## complex of one nitrogen vacancy and 2 hydrogen atoms near the interface of Si₃N₄ on Si(001), distance from interface 1 into the amorphous Si₃N₄: 3.7 Å
HISS results
remark: one site in one model; the defect moves or rebonds away from this site; not checked against measurements
binding energy (positive if bound) relative to 2 free H atoms (charge -1 before and after): 5.17 eV
binding energy (positive if bound) relative to 2 free H atoms (Fermi level at the CBM of Si): 5.17 eV

## monoclinic HfO₂ [P2₁/c, #14], oxygen divacancy, on O bonded to 4 Hf at 2.20 Å on average and O bonded to 4 Hf at 2.20 Å on average, magnetization 0 μB per cell at charge 0 and 1 μB per cell at charge -1, not the lowest-energy form at charge 0
DD-r2SCAN results
remark: such values missed their lab check
vertical emission energy if radiative (electron capture at charge 0): 0.51 eV
vertical photoionization energy (electron release from charge -1): 1.97 eV

## interfacial Ta in the Rh(111)/Si₃N₄(0001) coincidence interface (beta polymorph of Si₃N₄), minimum-energy site, areal solute density 1/1.56 nm⁻², commensurate 25:3 surface cells, θ = 30°, ε(Si₃N₄) = 2%, 2%
r2SCAN results
remark: an idealized interface, with no sites tried inside the Si3N4
shortest Ta-N distance from the solute: 2.02 Å
shortest Ta-Rh distance from the solute: 2.64 Å
Bader charge of the Ta solute: 1.80 e
Hirshfeld magnetic moment of the Ta solute: 0.00 μB
Voronoi volume of the Ta solute: 14.3 Å³

## polar orthorhombic (Pca21) Hf0.5Zr0.5O2 with Sr on 3.12% of the cation sites, compensating vacancies on 1.56% of the O sites and uncompensated vacancies on 3.12% of the O sites, stress-free, one quasi-random Zr16Hf15SrO61 cell, single domain, axis 1 the long one and 3 along the polarization as counted from fluorite
r2SCAN+rVV10 results
remark: not checked against measurements
elastic constant C11: 359 GPa
elastic constant C22: 376 GPa
elastic constant C33: 365 GPa
elastic constant C23: 126 GPa
elastic constant C13: 116 GPa
elastic constant C12: 145 GPa

## Bi on Ni's site in amorphous Ni50Ta50, mean over sites
RPBE on r2SCAN geometries results
remark: not checked against measurements; a learned potential made the glass; only 2 sites gave a value
substitution energy (against bulk Bi and bulk Ni): 2.54 eV

## cleavage of AlClI₃* into AlI₃* and Cl* on the Al/Cu-terminated (101) surface of θ-phase CuAl₂
rev-vdW-DF2 results
remark: this method puts whole depositions too far uphill
reaction energy (each species adsorbed separately): -0.63 eV

## Ge-doped cubic BN (F-43m) with 1.56% of the B sites substituted (1.3×10²¹ cm⁻³), periodic charge-neutral doping, pristine r2SCAN lattice constants, SOC not included
TASK on r2SCAN geometries results
remark: not checked against measurements
Fermi level above the conduction band edge (undoped host with as many electrons in rigid bands): 0.508 eV
density of states at the Fermi level (undoped host with as many electrons in rigid bands): 4.1e+21 per eV per cm³

## amorphous indium gallium oxide with an atomic In:Ga ratio of 1:1, O atom (bonded to 2 In and 1 Ga; 2.58 Å from the defect) at interstitial H (charge -1; as a hydroxyl; nearest metals Ga at 2.3 Å, Ga at 2.5 Å, In at 2.6 Å, Ga at 2.6 Å and In at 2.9 Å)
r2SCAN results
remark: not checked against measurements; a learned potential made the glass; metals trap two of the electrons, and in HSE06 such forms are almost never as stable as charge +1; includes a lasting rearrangement of the glass; without the cell's charged background, about 0.2 eV higher per unit of positive charge; with the core hole its sign may differ
initial-state O 1s binding-energy shift (relative to its element's mean in the defect-free film): -0.07 eV
initial-state O 1s binding-energy shift (relative to the same atom without the defect): -0.61 eV

## alpha-Al₂O₃, Ga replacing Al paired with a missing O atom, total magnetic moment 1 μB for q = -1 and 0 μB for q = -2
DD-r2SCAN results
remark: such barriers missed their lab check, and real ones can be far lower
classical capture barrier from the configuration-coordinate curves (electron capture at charge -1): 0.00 eV
Marcus capture barrier (electron capture at charge -1): 0.00 eV

## bare Ir(111), band of the wag of CH2 bonded to C and Ir (mixed with the rock of CH3 bonded to C; one mode per cell) at the reacting site before the step ZnEt* → Zn* + Et* (earlier: ZnEt2 dissociates at its bond to Et), 1.0 nm² cell
PBEsol results
remark: not checked against measurements
infrared intensity (per cell, field normal to the surface): 22 km/mol

## first transition state in the aqueous cleavage of the Mo-N bond of MoO2(OH)-NHMoO2OH (a cluster model of the oxidised surface of a nitride of Mo) by HO2⁻ (keeping its O-O bond), 3 further explicit waters, etchant at 1 mol/L, a path on which the metal first binds the new group; at this point: Mo-O forms
ωB97M-V/SMD//B3LYP-D4 results
Mo-N Wiberg bond order (bond to the leaving group): 0.49
intrinsic atomic orbital charge on the central Mo: 1.84 e
intrinsic atomic orbital charge on the leaving N: -0.96 e
Mo-O Wiberg bond order (forming bond): 0.04

## F on O's site in amorphous In-Ga-Zn oxide (In:Ga:Zn = 1:2:1), mean over sites
DD-PBE0 results
remark: a learned potential made the glass; not checked against measurements; the sites that gave a value needn't be typical
Fermi level, counted upwards from the conduction band minimum, at which the ion takes two electrons and parts into a neutral O vacancy and a distant ion (charge +1): 0.08 eV

## transition state of the gas-phase protolysis TaH2Cp2I + HI → TaHCp2I2 + H2, on the singlet surface
ωB97X-D3(BJ) results
Ta-H distance (breaking bond): 2.82 Å
Ta-H Mayer bond order (breaking bond): 0.11
H-I distance (breaking bond): 2.70 Å
H-I Mayer bond order (breaking bond): 0.07
Ta-I distance (forming bond): 4.50 Å
Ta-I Mayer bond order (forming bond): 0.07

## the gas-phase silylation ReCl5 + SiH4 → Re(SiH3)Cl4 + HCl
ωB97X-D3(BJ) results
activation entropy at 298 K and 1 bar (from separated reactants, triplet path): -130.8 J/(mol K)
zero-point contribution to the activation enthalpy (from separated reactants, triplet path): -0.5 kJ/mol

## amorphous Ga-Zn oxide (Ga:Zn = 2:1), O atom (neighbours Ga at 1.85 Å (which has 4 O), Zn at 1.87 Å (4 O), Zn at 1.95 Å (4 O); 3.83 Å from the defect) at an O vacancy with one H 4.1 Å away (charge -1; as H on metal; the missing O was bonded to 2 Ga and 1 Zn; the metals nearest to the vacant site are Zn at 1.3 Å, Ga at 1.4 Å, Ga at 2.5 Å, Ga at 3.3 Å and Ga at 3.7 Å)
LAK on r2SCAN geometries results
remark: such values missed their lab check; a learned potential made the glass; metals trap two of the electrons; includes a lasting rearrangement of the glass
quadrupole coupling C_Q of ¹⁷O: 4.51 MHz
field-gradient asymmetry η: 0.19

## reaction AlH3(N(CH3)3)* → AlH3* + N(CH3)3* on Al/Ir-terminated IrAl(110) precovered with 9.8 F per nm², 1.02 nm² surface supercell
RPBE//rev-vdW-DF2 results
remark: the layer has a lower arrangement that the search missed; the surface itself rearranges; counts from the reactant's rearranged layer; the search may have missed a lower arrangement of the layer; may include a further rebuilding of the surface; no saddle was found on the path; the clean surface's value is doubtful
energy of the proposed path's top less that on the clean surface, both relative to the gas: -1.29 eV